According to r2SCAN+rVV10, Sc2TiSnO6 (P-3) has a magnetic moment per atom of 0.00 μB per atom.
According to r²SCAN, BaCr4O6 (P4/mmm) has a cell volume per atom of 11.3 Å3/atom.
According to r2SCAN+rVV10, Cu2MoTe5 (No. 2) has a formation enthalpy of -0.10 eV/atom.
At the a learned potential, on a structure that the potential relaxed and DFT didn't level, K2CrMnH7 (Pbcn) shows a MLIP-relaxed volume (no DFT relaxation) of 13.96 Å3/atom, a MLFF formation energy E_form of the MLFF-optimised structure without DFT re-optimisation of -0.081 eV/atom and a ML-potential decomposition energy (negative if stable, structure relaxed by the potential and not by DFT) of 57 meV per atom.
At the r2SCAN+rVV10 level, GaSnSbSe5 (No. 11) shows a formation enthalpy of -0.46 eV/atom.
According to r²SCAN, TiTa2AgZnSn2Ge (No. 75) (remark: the magnetic order is undecided) has a maximum local magnetic moment of 0.37 Bohr magnetons, a saturation magnetic polarisation Js of 0.00 T, a magnitude of the spin polarisation of the Fermi-level density of states of 2 % and an energy change from FM to the most stable non-FM ordering of 0.0 meV per magnetic atom.
At the r2SCAN+U+rVV10 level, CrVF8 (P-1) shows a formation enthalpy of -2.88 eV/atom.
According to r²SCAN, WFe6Si (No. 123) has a ρ of 9.70 g/cm³, an E_hull (compound itself excluded from the hull) of 103 meV per atom, a cohesive energy per atom of 5.10 eV/atom and a DOS(EF) of 0.69 per eV per atom.